G0W0@ωB97X-D3(BJ)//ωB97X-D3(BJ) predicts that gaseous SnH3(OSiMe3) (name: trihydrido(trimethylsiloxo)tin) (remark: not checked against measurements) has a vertical ionization energy from occupied level 2 (counted from the HOMO, degenerate levels as one) of 10.4 eV, a vertical ionization energy from occupied level 3 (counted from the HOMO, degenerate levels as one) of 11.6 eV, a vertical ionization energy from occupied level 4 (counted from the HOMO, degenerate levels as one) of 12.6 eV, a vertical ionization energy from occupied level 5 (counted from the HOMO, degenerate levels as one) of 12.8 eV, a vertical ionization energy from occupied level 6 (counted from the HOMO, degenerate levels as one) of 13.5 eV and a vertical ionization energy from occupied level 7 (counted from the HOMO, degenerate levels as one) of 13.9 eV.
G0W0@ωB97X-D3(BJ)//ωB97X-D3(BJ) gives gaseous SnClI3 (name: chlorotriiodotin) (remark: not checked against measurements) a vertical ionization energy from occupied level 2 (counted from the HOMO, degenerate levels as one) of 10.6 eV, a vertical ionization energy from occupied level 3 (counted from the HOMO, degenerate levels as one) of 11.6 eV, a vertical ionization energy from occupied level 4 (counted from the HOMO, degenerate levels as one) of 12.7 eV, a vertical ionization energy from occupied level 5 (counted from the HOMO, degenerate levels as one) of 13.1 eV, a vertical ionization energy from occupied level 6 (counted from the HOMO, degenerate levels as one) of 16.3 eV and a vertical ionization energy from occupied level 7 (counted from the HOMO, degenerate levels as one) of 21.5 eV.
G0W0@ωB97X-D3(BJ)//ωB97X-D3(BJ) gives gaseous AlH(NH2)2 (name: diamidohydridoaluminium) (remark: not checked against measurements) a vertical ionization energy from occupied level 2 (counted from the HOMO, degenerate levels as one) of 10.4 eV, a vertical ionization energy from occupied level 3 (counted from the HOMO, degenerate levels as one) of 11.7 eV, a vertical ionization energy from occupied level 4 (counted from the HOMO, degenerate levels as one) of 13.6 eV, a vertical ionization energy from occupied level 5 (counted from the HOMO, degenerate levels as one) of 15.5 eV, a vertical ionization energy from occupied level 6 (counted from the HOMO, degenerate levels as one) of 16.4 eV and a vertical ionization energy from occupied level 7 (counted from the HOMO, degenerate levels as one) of 26.1 eV.
G0W0@ωB97X-D3(BJ)//ωB97X-D3(BJ) predicts that gaseous ZnMeEt (name: ethyl(methyl)zinc) (remark: not checked against measurements) has a vertical ionization energy from occupied level 2 (counted from the HOMO, degenerate levels as one) of 11.1 eV, a vertical ionization energy from occupied level 3 (counted from the HOMO, degenerate levels as one) of 12.3 eV, a vertical ionization energy from occupied level 4 (counted from the HOMO, degenerate levels as one) of 12.6 eV, a vertical ionization energy from occupied level 5 (counted from the HOMO, degenerate levels as one) of 13.5 eV, a vertical ionization energy from occupied level 6 (counted from the HOMO, degenerate levels as one) of 14.3 eV and a vertical ionization energy from occupied level 7 (counted from the HOMO, degenerate levels as one) of 14.9 eV.
G0W0@ωB97X-D3(BJ)//ωB97X-D3(BJ) predicts that gaseous Cd(OH)2 (name: dihydroxocadmium) (remark: not checked against measurements) has a vertical ionization energy from occupied level 2 (counted from the HOMO, degenerate levels as one) of 11.3 eV, a vertical ionization energy from occupied level 3 (counted from the HOMO, degenerate levels as one) of 11.7 eV, a vertical ionization energy from occupied level 4 (counted from the HOMO, degenerate levels as one) of 14.7 eV, a vertical ionization energy from occupied level 5 (counted from the HOMO, degenerate levels as one) of 15.2 eV, a vertical ionization energy from occupied level 6 (counted from the HOMO, degenerate levels as one) of 18.7 eV and a vertical ionization energy from occupied level 7 (counted from the HOMO, degenerate levels as one) of 19.1 eV.
G0W0@ωB97X-D3(BJ)//ωB97X-D3(BJ) predicts that gaseous InH2(NH2) (name: amidodihydridoindium) (remark: not checked against measurements) has a vertical ionization energy from occupied level 2 (counted from the HOMO, degenerate levels as one) of 10.8 eV, a vertical ionization energy from occupied level 3 (counted from the HOMO, degenerate levels as one) of 11.6 eV, a vertical ionization energy from occupied level 4 (counted from the HOMO, degenerate levels as one) of 14.8 eV, a vertical ionization energy from occupied level 5 (counted from the HOMO, degenerate levels as one) of 16.0 eV, a vertical ionization energy from occupied level 6 (counted from the HOMO, degenerate levels as one) of 24.1 eV and a vertical ionization energy from occupied level 7 (counted from the HOMO, degenerate levels as one) of 24.5 eV.
G0W0@ωB97X-D3(BJ)//ωB97X-D3(BJ) gives gaseous CdI2 (name: cadmium diiodide) (remark: not checked against measurements) a vertical ionization energy from occupied level 2 (counted from the HOMO, degenerate levels as one) of 10.2 eV, a vertical ionization energy from occupied level 3 (counted from the HOMO, degenerate levels as one) of 10.8 eV, a vertical ionization energy from occupied level 4 (counted from the HOMO, degenerate levels as one) of 12.1 eV, a vertical ionization energy from occupied level 5 (counted from the HOMO, degenerate levels as one) of 18.7 eV, a vertical ionization energy from occupied level 6 (counted from the HOMO, degenerate levels as one) of 19.2 eV and a vertical ionization energy from occupied level 7 (counted from the HOMO, degenerate levels as one) of 20.9 eV.
G0W0@ωB97X-D3(BJ)//ωB97X-D3(BJ) gives gaseous ZnMe2 (name: dimethylzinc) (remark: not checked against measurements) a vertical ionization energy from occupied level 2 (counted from the HOMO, degenerate levels as one) of 11.4 eV, a vertical ionization energy from occupied level 3 (counted from the HOMO, degenerate levels as one) of 13.4 eV, a vertical ionization energy from occupied level 4 (counted from the HOMO, degenerate levels as one) of 13.7 eV, a vertical ionization energy from occupied level 5 (counted from the HOMO, degenerate levels as one) of 16.5 eV, a vertical ionization energy from occupied level 6 (counted from the HOMO, degenerate levels as one) of 16.7 eV and a vertical ionization energy from occupied level 7 (counted from the HOMO, degenerate levels as one) of 21.6 eV.